DFT results

Cs₅HF₄ (space group C2/m) / PBEsol / low-frequency dielectric constant: 10
Sr4PBiO (space group I4mm) / r2SCAN+D3(BJ)-ATM / low-frequency dielectric constant: 21
MgCdZn2Te3Se (space group Cm) / PBEsol (remark: doubtful) / low-frequency dielectric constant: 11
CaLaLiS₃ (space group C2/m), in the unit cell of CaYLiS₃ / r²SCAN / low-frequency dielectric constant: 19
Li₂AcInSe₃S (space group Cm) / PBEsol / low-frequency dielectric constant: 15
La₄N₂S₃ (space group C2/c) / PBEsol / low-frequency dielectric constant: 21
InCdGaF₆ (space group P312), biaxially strained by +3.6% in the (0001) plane / PBEsol / low-frequency dielectric constant: 12
Li2Sc2Se3Te (space group C2) / r²SCAN / low-frequency dielectric constant: 8
ordered Sr₀.₂₅Ca₀.₇₅ClBr (space group Cm) / PBEsol / low-frequency dielectric constant: 7
MgSe (space group P4₂/mnm) / r2SCAN+D3(BJ) (remark: doubtful: the cell's symmetry or starting geometry may have kept it from a lower structure) / low-frequency dielectric constant: 6
LiCu₂PSe₄ (space group I-42m) / PBEsol (remark: doubtful) / low-frequency dielectric constant: 12
LiNbO3-type ZnSnO₃, +4.5% strain along the [1-100] axis, no transverse cell relaxation / r²SCAN / low-frequency dielectric constant: 20